First-principles data

amorphous In-Ga mixed oxide with a molar In-to-Ga ratio of 1:2, Ga atom (neighbours O at 1.88, 1.94, 1.94, 1.97 and 1.98 Å; nearest metal In at 3.01 Å; 3.2 Å from the defect) at interstitial H (charge +1; as a hydroxyl; nearest metals Ga at 2.3 Å, In at 2.5 Å, Ga at 2.7 Å, Ga at 2.8 Å and In at 3.1 Å) | LAK on r2SCAN geometries (remark: such values missed their lab check; a learned potential made the glass) | nuclear quadrupole coupling constant C_Q of ⁷¹Ga: 22.6 MHz | EFG asymmetry parameter η: 0.70
a single Ru adatom on Cu(110) under 3% of biaxial compression | transition-state theory on r2SCAN+rVV10 (remark: not checked against measurements; the adatom is metastable, as it's lower once it enters or rearranges the surface) | surface-diffusion hop rate per path, second-lowest-barrier direction, 25 °C: 1.8e-19 s⁻¹ | surface-diffusion hop rate per path, second-lowest-barrier direction, 100 °C: 3.8e-13 s⁻¹ | surface-diffusion hop rate per path, second-lowest-barrier direction, 250 °C: 6.1e-06 s⁻¹ | surface-diffusion hop rate per path, second-lowest-barrier direction, 400 °C: 0.061 s⁻¹